Simulation summary

| Compound | Symmetry | Theory | Result |
|---|---|---|---|
| Zr2TiNbN4 | I4/mmm | GGA-PBEsol | calculated bandgap 0.00 eV |
| Ge2P3N | P21 | GGA-PBEsol | electronic density of states near the Fermi level (within about 0.4 eV) 0.172 states/eV per atom; Hill-averaged shear modulus GH 41.28 GPa; Hill Young's modulus EH 103.2 GPa; max. Γ phonon freq. (computed cell) 769.3 cm^-1; Poisson's ratio νH in the Hill approximation 0.251; longitudinal wave velocity of the polycrystalline aggregate 5.335 km/s |